Simulation summary

r²SCAN predicts that orthorhombic Rb2SiF6 (#71) has a formation energy of -3.27 eV per atom. When Rb2SiF6 (Fm-3m) is measured, the formation enthalpy is -2838 kJ/mol (single crystal, 298 K). r2SCAN+rVV10 gives a monoclinic As2Se2S(40-1) slab (#12) a surface energy of 0.27 J/m².